Computed values

| Crystal | Space group | Case | Method | Remark | Result |
|---|---|---|---|---|---|
| ScIn₂AlN₄ | R3m | - | r2SCAN+D3(BJ)-ATM | doubtful | directional harmonic mean hole mass ⟨1/mh*⟩⁻¹ 0.622 m₀ |
| SrCa₅O₆ | C2/m | (010) surface plane, 15.4 Å film | r2SCAN+D3(BJ)-ATM | - | ionisation energy 3.84 eV |
| Ti₂Mo₂Ru | I4/mmm | Mg substitutional on Ti (Mg(Ti)), 1 in 10 | hybrid DFT (HSE06) | - | near-Fermi-level density of states (DOS, window half-width ≈ 0.4 eV) 0.497 states/eV per atom |
| LaCuS₂ | P3m1 | (112̄0) surface plane, 6.1 Å film | r2SCAN+rVV10 | - | surface energy 0.71 J m⁻² |
| Mn5Fe2Ni3 | P4/mmm | - | MEAM (force field) | - | elastic stiffness c11 129.7 GPa; elastic stiffness c12 184.9 GPa; elastic stiffness c13 140.3 GPa; elastic stiffness c33 192.2 GPa; elastic stiffness c44 97.20 GPa |
| PdNi4 | I4/m | (110) surface, 4.0 Å film | hybrid DFT (HSE06) | - | work function 4.24 eV |
| Ca₂Pd₃RhGe₂P₂ | C2 | - | MACE-MPA-0 (machine-learned potential) | - | atomic volume 17.8 Å³ per atom |
| ThSb | Pm-3m | (110) surface, 8.1 Å film | DFT-PBEsol | - | near-Fermi-level density of states (DOS, window half-width ≈ 0.2 eV) 0.991 states/eV per atom |
| Pt8Zn3 | C2/m | - | DFT-PBEsol | - | atomic volume 14.6 Å³ per atom |
| cubic Rb₃Bi | Fm3̄m | (110) surface plane, 12.6 Å film | AM05 | - | electron affinity 1.36 eV |
| TiCo₆Sn₆ | P6/mmm | (101̄1) surface plane, 4.0 Å film | DFT-PBEsol | - | mean distance to the closest neighbouring atom 2.468 Å; film thickness t from the outermost nuclear positions 4.138 Å; smallest interatomic separation 2.285 Å |
| Ca₂AgCu₂ | C2/c | (010) surface plane, 5.6 Å film | HSEsol | - | work function 3.10 eV |
| Ni₅Ge | Cmmm | (010) surface plane, 15.5 Å film | DFT-PBEsol | - | work function 5.02 eV |
| Ca₂MgNi₂ | Immm | (100) surface plane, 12.4 Å film | r2SCAN+rVV10 | - | work function 3.18 eV |
| Hg₂Zn₄S₅Se | P3m1 | neutral Hg vacancy defect (Vac(Hg)) (site 2 of 2), 36-atom cell | DFT (r2SCAN) | - | average outward displacement of the defect's nearest neighbors -0.217 Å; greatest distance moved by any host atom 0.273 Å |
| NbMo₃S₃Se₅ | Cm | neutral S vacancy defect (Vac(S)) (next to 3 Mo), 24-atom cell, from the pure elements | rVV10 | - | formation enthalpy 3.34 eV |
| Pt₂SSe₂Te | Cm | - | r2SCAN+D3(BJ) | - | lattice constant a 12.30 Å; b-axis lattice constant 3.761 Å; lattice parameter c 12.70 Å |
| Y₂IrGe | P2₁/m | - | optPBE-vdW | - | near-Fermi-level density of states (DOS, window half-width ≈ 0.2 eV) 0.758 states/eV per atom |
| Hg₂NbF₆ | P3̄1m | neutral Hg vacancy defect (Vac(Hg)), 27-atom cell, from the pure elements | SevenNet-l3i5 (machine-learned potential) | doubtful: it relaxed to a cell whose proportions differ from the given one's by over 8% | formation enthalpy 0.13 eV |
| V5Cr4Zn | P4/mmm | (101) surface, 11.4 Å film | DFT (r2SCAN) | - | near-Fermi-level density of states (DOS, window half-width ≈ 0.2 eV) 0.947 states/eV per atom |
| Ti6CuSe2 | P-62m | - | DFT (r2SCAN) | - | atomic volume 15.7 Å³ per atom |
| MgTi2Ir2 | - | (101) film, about 11 Å thick (on the ordered crystal's own axes) | DFT (r2SCAN) | - | work function 3.79 eV |
| RuPtP | F4̄3m | (110) surface plane, 7.8 Å film | DFT (LDA) | - | work function 5.15 eV |
| half-Heusler TmAuSn | - | (110) surface plane, 4.7 Å film | LDA+U | - | net spin moment 0.35 μ_B/atom |